DFT results

tetragonal Mn₂FeNi [I4̄m2], (1 0 0)-oriented surface, 7.0 Å film by SOGGA (remark: doubtful) => work function 4.44 eV
SrPtAs [P-6m2], (11-20) surface, 6.4 Å film by r2SCAN => work function 3.62 eV
tetragonal MgAuZn₂ [I4̄m2], (1 0 0)-oriented surface, 12.2 Å film by rev-vdW-DF2 => work function 4.34 eV
monoclinic Fe₈Al₂Si [C2/m], (1 0 0)-oriented surface, 5.0 Å film by HISS => work function 3.91 eV
monoclinic AgCuAl [P2₁/m], (0 1 0)-oriented surface, 6.6 Å film by vdW-DF-C09 (remark: doubtful) => work function 4.48 eV
Ba2SrCa [R3m], (11-20) surface, 6.2 Å film by PBEsol => work function 2.54 eV
monoclinic Ru₂Co₃ [C2/m], (1 0 0)-oriented surface, 10.9 Å film by r2SCAN+rVV10 => work function 4.80 eV
AuAgCuIn [P3m1], (11-20) surface, 8.9 Å film by HSE06 => work function 4.27 eV
tetragonal RuNiCuAl₂ [I4mm], (1 1 0)-oriented surface, 8.4 Å film by PBEsol => work function 4.86 eV
monoclinic RbO₂F₂ [C2/m], (1 0 0)-oriented surface, 10.0 Å film by PBEsol => work function 5.88 eV
rhombohedral Mg₃Au₂Ag₂ [R3̄m], (101̄1)-oriented surface, 11.7 Å film by TASK => work function 3.23 eV
rhombohedral HfZrTi₂N₄ [R3̄m], (112̄0)-oriented surface, 7.8 Å film by PBEsol => work function 3.00 eV